Simulation summary

Task: estimate the rev-vdW-DF2 result for splitting of CCCCC* into co-products CCC* and C2* on the (111) face of rhodium (remark: this method missed its lab check).
Answer: activation barrier relative to the adsorbed reactant 1.51 eV

Q: What does r²SCAN+rVV10//rev-vdW-DF2 give for the reaction Si(CH3)(N(CH3)2)* → N(CH3)2* + SiCH3* on Mo(110) (remark: the same calculation in rev-vdW-DF2 missed its lab check)?
A: The activation barrier relative to the adsorbed reactant is 0.27 eV.

Task: estimate the optB88-vdW//rev-vdW-DF2 result for Al(N(CH₃)₂)2F* → Al(N(CH₃)₂)F* + N(CH₃)₂* on the Al-terminated Al₃Ta(110) surface (remark: the same calculation in rev-vdW-DF2 missed its lab check).
Answer: activation barrier relative to the adsorbed reactant 0.99 eV and transition-state energy referenced to the vapour-phase reactant -2.12 eV

Q: What does rev-vdW-DF2 give for CN* → C* + N* on Ni(111) (remark: this method missed its lab check)?
A: The activation barrier relative to the adsorbed reactant is 1.86 eV.

Task: estimate the rev-vdW-DF2 result for the reaction SiFN(CH3)2* → N(CH3)2* + SiF* on Ni/Si-terminated NiSi(111) (remark: this method missed its lab check; the surface itself rearranges).
Answer: activation barrier relative to the adsorbed reactant 0.57 eV

Q: What does RPBE//rev-vdW-DF2 give for the dissociation of SiH₃Cl* into SiH₃* and Cl* on the Si-terminated (112) surface of tetragonal MoSi₂ precovered with 16.9 Si/nm² (A = 1.24 nm²) (remark: the surface itself rearranges; the layer rearranges into a lower form than its reference; the layer has a lower arrangement that the search missed; counts from the reactant's rearranged layer; the reactant is unbound in this method, so this means little)?
A: The activation barrier relative to the adsorbed reactant is 0.77 eV.

Q: What does r²SCAN+rVV10//rev-vdW-DF2 give for the reaction Co(CH3NC(CH3)NCH2)* → Co* + CH3NC(CH3)NCH2* on Co/Si-terminated CoSi(100) precovered with 6.8 SiCl per nm² (A = 1.17 nm²) (remark: the same calculation in rev-vdW-DF2 missed its lab check on clean surfaces' barriers; the energy of spin polarization is rev-vdW-DF2's; the layer has a lower arrangement that the search missed; the saddle has no imaginary mode on a rigid slab; the layer rearranges into a lower form than its reference; the slab's lower magnetic state isn't used)?
A: The activation barrier relative to the adsorbed reactant is 0.17 eV.

Task: estimate the RPBE//rev-vdW-DF2 result for the reaction CH3CH2CH3* → CH3CH2CH2* + H* on Al/Ir-terminated IrAl(110) (remark: the reactant is unbound in this method, so this means little).
Answer: activation barrier relative to the adsorbed reactant 0.78 eV